DFT results

DFT-PBEsol gives the (110) fluorite-type CoSi<sub>2</sub> surface (slab thickness = 15.0 Å) a nearest-neighbor distance averaged over all atoms of 2.296 Å, a slab thickness d between the centres of the outermost atoms of 13.23 Å and a separation of the closest pair of atoms of 2.275 Å. DFT-PBEsol predicts that the (001) trirutile ZnSb<sub>2</sub>O<sub>6</sub> surface (slab thickness = 14.0 Å) has a nearest-neighbor distance averaged over all atoms of 1.969 Å, a slab thickness d between the centres of the outermost atoms of 13.10 Å and a separation of the closest pair of atoms of 1.881 Å. DFT-PBE gives the (11-20) Al<sub>2</sub>In<sub>3</sub>P<sub>5</sub> surface [R3m] (slab thickness = 8.2 Å) a nearest-neighbor distance averaged over all atoms of 2.435 Å, a slab thickness d between the centres of the outermost atoms of 6.908 Å and a separation of the closest pair of atoms of 2.342 Å. DFT-PBE predicts that the (11-20) ZrHfN<sub>2</sub> surface [P-6m2] (slab thickness = 4.8 Å) has a nearest-neighbor distance averaged over all atoms of 2.116 Å, a slab thickness d between the centres of the outermost atoms of 3.059 Å and a separation of the closest pair of atoms of 2.058 Å.